Calculated properties

## SiGe2N4 in Imma
DFT-PBE results
ΔH_f: -0.27 eV/atom

## Bi2TeSe in P3m1, Cl substituting for Te (site 3 of 3), 1 in 9
DFT (LDA) results
remark: doubtful
total magnetic moment per cell: 0.001 Bohr magnetons
max. atomic spin moment m_s: 0.000 Bohr magnetons

## cubic Si7C in P-43m, No. 215, P-on-Si substitution (next to 1 C), 1-in-28 replacement
GFN1-xTB (tight binding) results
DOS near E_F (about ±0.4 eV): 0.230 states/eV per atom

## tetragonal BiAsF10 in P4/m, No. 83
DFT-HSE06 results
calculated E_g: 4.28 eV

## HfSiC2 in R3m, neutral Si-on-C antisite (next to 3 Hf and 1 Si), 28-atom cell, from the pure elements
DFT-r2SCAN results
remark: doubtful: a label or description may not fit the structure that was computed
formation energy: 2.75 eV

## tetragonal MnFe2Co in P4mm, No. 99, (110) surface, 3.9 Å thick layer
DFT-PBEsol results
specific surface energy: 2.89 J m-2

## rhombohedral CdCl2 in R-3m, No. 166
DFT-PBE results
remark: doubtful: it includes the strain energy of another functional's geometry
ΔH_f: -1.13 eV/atom
experiment: formation enthalpy = -391.5 kJ/mol (C19, 298.15 K)

## As2Se3 in C2/m
r²SCAN+D3(BJ) results
mean interlayer distance: 6.787 Å

## rhombohedral AuAg3 in R-3m, No. 166
BLYP results
DOS near E_F (about ±0.2 eV): 0.246 states/eV per atom
Fermi-surface average of v_F: 13.91 10⁵ m/s

## tetragonal BaHCl in P4/nmm, No. 129, neutral vacancy on the H sublattice, 24-atom simulation cell
optB88-vdW results
remark: doubtful
total magnetic moment per cell: 0.000 Bohr magnetons
max. atomic spin moment m_s: 0.000 Bohr magnetons

## monoclinic Bi3SbTe6 in Pm, No. 6, free-standing 2D crystal, layer count 1
r²SCAN+D3(BJ) results
remark: doubtful: it includes the strain energy of another functional's geometry
ΔH_f: -0.17 eV/atom

## HfSiO4 in F-43m
DFT-PBE results
a: 8.263 Å
density ρ: 3.185 g/cm3
average distance from each atom to its closest neighbor: 1.685 Å
closest atom–atom distance: 1.633 Å
experiment: HfSiO4 (zircon type (hafnon), I41/amd): density = 6.97 g/cm³ (synthetic)